Ca6AuO8 (I4/mmm); DFT (r2SCAN); ρ_calc: 4.38 g/cm³; formation energy ΔEcp relative to the most competing phases: 53 meV/atom; E_coh: 5.17 eV per atom
B2 VMn; DFT (r2SCAN); formation energy: -0.22 eV per atom
trigonal Cu2IrO5 (P-3m1, no. 164); DFT (r2SCAN); ρ_calc: 7.61 g/cm³; formation energy ΔEcp relative to the most competing phases: 285 meV/atom; E_coh: 4.12 eV per atom; total DOS at the Fermi energy: 0.40 per eV per atom
tetragonal Ti2W8Mn5(111) (P42/mnm, no. 136); DFT (r2SCAN); surface energy: 3.04 J m⁻²